We ran r2SCAN+rVV10 on trigonal GeO2(10-10) covered by hexagonal MoN(11-20) (remark: this method failed a lab check: work of separation) and found that its work of separation is 2.49 J/m².
When tetragonal NbP(001) covered by tetragonal MoSi2(001) is calculated with r2SCAN+rVV10 (remark: the work of separation and contact potential missed their lab checks), the work of separation is 3.63 J/m² and the contact potential is 0.05 eV.
When P-43m Cu3TaSe4(110) on F-43m CdTe(110) is calculated with r2SCAN+rVV10, the work of separation is 0.40 J/m².
When Re(0001)/α-cristobalite-structured SiO2(111) is calculated with r2SCAN+rVV10 (remark: this method failed a lab check: a work of adhesion's change between two substrates), the work of separation is 0.28 J/m², the work of adhesion (at most twice the metal's surface energy) is 0.28 J/m² and the contact angle is 156 degrees.